Computed values

According to rVV10, AuUC2 (P4/nmm, no. 129) has a DOS within ~0.2 eV of EF of 1.013 states/eV per atom, a spin polarization near EF of 31.71 % and a largest local magnetic moment (spin contribution) of 1.340 μB.
According to DD-RSH-CAM, α-O (C2/m) (started as C2/m) has a total magnetic moment per atom of 1.00 Bohr magnetons per atom.
According to MACE-MPA-0 (machine-learned potential), FeGa2BiO6 (R3, no. 146) (remark: not the ground state) has a bulk modulus B0 of 142 GPa.
According to rVV10, C6H9N3S2 (P21, no. 4) (P = 1 GPa) has a volume per atom of 10.4 A^3/atom.
At the DFT (r2SCAN) level, RhZnF6 (P-3, no. 147) shows a volume per atom of 12.0 A^3/atom.
According to DFT (r2SCAN), Co3Ru2Si10 (R-3m, no. 166) has an enthalpy of formation of -0.35 eV atom⁻¹.
According to hybrid DFT (HSE06), ordered Cu2ZnSi0.5Ge0.5S4 (C2, no. 5) (ε_[010] = +1%, uniaxial) has a computed E_gap of 2.32 eV.
At the DFT (r2SCAN) level, Ga2Mo (P6222, no. 180) ((0001) in-plane biaxial strain of -0.75%) shows a volume per atom of 17.7 A^3/atom.
At the hybrid DFT (HSE06) level, Nb7V2 (C2/m, no. 12) (P = 2 GPa) shows a DOS within ~0.2 eV of EF of 1.085 states/eV per atom.
At the MACE-MPA-0 (machine-learned potential) level, Ga2Rh4VMg (P4/mmm, no. 123) (remark: without LO-TO splitting) shows a highest Γ-point phonon frequency of 300 cm⁻¹.
According to SevenNet-l3i5 (machine-learned potential), UFe2Si2 (I4/mmm) (+2.25% biaxial strain in the (001) plane) (remark: without LO-TO splitting) has a highest Γ-point phonon frequency of 430 cm⁻¹.
According to mBEEF, Ti7TaN4 (P3m1, no. 156) has a DOS within ~0.4 eV of EF of 0.644 states/eV per atom.
At the DFT (r2SCAN) level, Sr2Mg2SiGe (Pmc21) shows an enthalpy of formation of -0.55 eV atom⁻¹.
According to DFT (r2SCAN), CuAg6 (C2/m, no. 12) (shear strain of +5.4% between the [100] and [010] directions) (remark: doubtful) has a DOS within ~0.2 eV of EF of 0.243 states/eV per atom.
According to DFT (r2SCAN), AlCu2Ti (P4/mmm, no. 123) (ordered, space group P4/mmm, 67% unlike pairs) has a ρ_calc of 6.125 g cm⁻³ and a mean nearest-neighbor separation of 2.629 Å.
According to r2SCAN+D4, C18H10Te2 (P21/c, no. 14) (remark: without LO-TO splitting) has a highest Γ-point phonon frequency of 3203 cm⁻¹.